First-principles data

HSE06 hybrid DFT gives yavapaiite-type SrGe(PO4)2 (#12) a formation energy of -2.44 eV per atom.
r2SCAN+rVV10 predicts that Hg2CdSeS2 (Imm2) has a shear modulus of 14 GPa and a Young's modulus of 38 GPa.
r2SCAN+rVV10 gives tetragonal RbLiZnS2 (#119) a formation energy of -1.33 eV per atom.
r2SCAN meta-GGA predicts that tetragonal LaMnPN (#129) has a ratio of the second-greatest to the greatest of the three principal plasma energies of 1, a share of sunlight that a flat surface absorbs of 65 %, a transmittance of daylight through a film 10 nm thick of 54 %, a plasmonic quality −ε1/ε2 at 633 nm of 0.00, a reflectance at 633 nm of 31 % and a contrast of the reflectance between polarisations at 633 nm of 9 points.
r2SCAN meta-GGA predicts that Bi24Nb2O41 (P222) (remark: without LO-TO splitting) has a highest zone-center phonon frequency of 805 cm⁻¹.
r2SCAN+D4 predicts that rhombohedral Zr2AsTe2 (#166) has a volume of 26.5 Å³ per atom.
PBEsol with the coupling to phonons predicts that rhombohedral Y3Pd2 (#148) has a Sommerfeld coefficient γ of 20.33 mJ/(mol K²).
r2SCAN meta-GGA predicts that cubic Ba2CaOsO6 (#225) has a density of 6.82 g/cm³, an energy above competing phases of -63 meV/atom, a cohesive energy of 5.67 eV/atom and a states at Fermi level of 0.52 per eV per atom.
HSE06 hybrid DFT predicts that trigonal Ca3Al3NbSi2O14 (#150) has a calculated band gap of 5.69 eV.
HSE06 hybrid DFT predicts that monoclinic Cu2CdSnSe3S (#8) has a lattice thermal conductivity in its best direction at 300 K by the Boltzmann equation in HSE06 of 5.43 W/(m K).
r2SCAN+rVV10 predicts that orthorhombic C2N2 (#61) has a density of 1.35 g/cm³, an energy above competing phases of 748 meV/atom and a cohesive energy of 5.52 eV/atom.
HSE06 hybrid DFT gives trigonal FeHfI6 (#163) a calculated band gap of 2.81 eV.
r2SCAN meta-GGA gives tetragonal Co4Pd3 (#139) a volume of 12.7 Å³ per atom.
r2SCAN meta-GGA gives double perovskite Ba2LuIrO6 a bulk modulus of 158 GPa.
r2SCAN+U predicts that orthorhombic Cr2TiO5 (#63) has a bulk modulus of 191 GPa.
Boltzmann equation in r2SCAN+rVV10 predicts that orthorhombic CaCd2Se3 (#44) has a share of the lattice thermal conductivity that is tunnelling between modes at 300 K by the Boltzmann equation in r2SCAN of 4.46 %, a ratio of the best direction's lattice thermal conductivity to the worst's at 300 K by the Boltzmann equation in r2SCAN of 1.76, a lattice thermal conductivity in its worst direction at 300 K by the Boltzmann equation in r2SCAN of 1.67 W/(m K), a mean width of the phonons, as a share of their frequency, at 300 K by the Boltzmann equation in r2SCAN of 2.82 % and a mean lattice thermal conductivity at 300 K by the Boltzmann equation in r2SCAN of 2.15 W/(m K).
r2SCAN meta-GGA predicts that the (112) monoclinic Fe8In2Si surface (#12) has a surface energy of 1.66 J/m².
G0W0@r2SCAN predicts that D022 NbAl3 (#139) has a lifetime of electrons at 2 eV by G0W0 of 14.7 fs, an inelastic mean free path of electrons at 2 eV by G0W0 of 5.8 nm, an inelastic mean free path of electrons at 5 eV by G0W0 of 1.7 nm, a lifetime of holes at 2 eV by G0W0 of 11.2 fs and an inelastic mean free path of holes at 2 eV by G0W0 of 5.3 nm.
r2SCAN, with independent particles gives alpha-Ta2C (P-3m1) a film's extinction coefficient k at 248 nm of 2.31 and a film's refractive index n at 248 nm of 2.61.
r2SCAN+rVV10, harmonic gives monoclinic YSb3Se6 (#11) a lowest optical phonon at Γ (negative if imaginary) by r2SCAN of 21 cm⁻¹, a highest phonon at Γ without the LO shift by r2SCAN of 219 cm⁻¹, a lowest phonon among the waves that double the cell (negative if imaginary) by r2SCAN of 13 cm⁻¹, a most imaginary phonon (negative, or 0 if there is none) by r2SCAN of 0 cm⁻¹, a top of the phonon spectrum by r2SCAN of 226 cm⁻¹ and a mean phonon frequency by r2SCAN of 120 cm⁻¹.
r2SCAN meta-GGA predicts that the (011) surface of Pd6Si (Cmcm) (remark: perhaps lowered by a distortion) has a surface energy of 1.57 J/m².
r2SCANh predicts that luzonite-type InGa3P4 has a volume of 21.4 Å³ per atom.
r2SCAN meta-GGA predicts that triclinic LuMoO4 (#2) has a volume of 12.6 Å³ per atom.
r2SCAN meta-GGA predicts that tetragonal Zr4AlGe (#97) has a formation energy of -0.60 eV per atom.